DFT results

r2SCAN meta-GGA predicts that a neutral Sb monovacancy in Sr5Ge2Sb (Fmmm, #69) (32-atom cell) has a density of states within about 0.4 eV of the Fermi level of 0.319 states/eV per atom.
r2SCAN+SOC predicts that Si-site Bi (site 4 of 5) in Si5C7 (Pmm2, #25) (1 in 20) has a density of states within about 0.4 eV of the Fermi level of 0.137 states/eV per atom.
bond-order (force field) gives ordered CdSe0.5Te0.5 (Cm, #8) a volume of 30.6 Å³/atom.
r2SCAN meta-GGA predicts that a neutral Sr monovacancy in SrCaMgPAs (Cmc2_1, #36) (60-atom cell, from the pure elements) has a defect formation energy of 5.18 eV.